Computed values

At the transition-state theory on r2SCAN+rVV10 with PBEsol's prefactor level, a single Mn adatom at a square-microfacet (A-type) step on the Pt(111) surface (remark: this method missed its lab check on barriers; the slab's magnetism may be an artefact) shows a hop frequency per pathway along the bottom of the step at 25 °C of 2900 s⁻¹, a hop frequency per pathway along the bottom of the step at 100 °C of 210000 s⁻¹, a hop frequency per pathway along the bottom of the step at 250 °C of 2.8e+07 s⁻¹ and a hop frequency per pathway along the bottom of the step at 400 °C of 4.2e+08 s⁻¹.